Simulation summary

When an O vacancy near the interface between amorphous Al$_2$O$_3$ and monolayer MoS$_2$, Al$_2$O$_3$ on top (3.7 Å into the amorphous Al2O3 from interface 1, at a site bonded to 3 Al) is calculated with TASK (remark: one site in one model; one charge is only metastable; includes a wider rearrangement of the stack; the defect moves or rebonds away from this site; not converged with the cell's size; a lower structure may be missing; the same calculation in HSE06 missed its lab check), the trap level E$_t$(+2/+1) measured from E$_V$ of the MoS$_2$ monolayer is 4.64 eV and the trap level E$_t$(+2/0) measured from E$_V$ of the MoS$_2$ monolayer is 3.49 eV.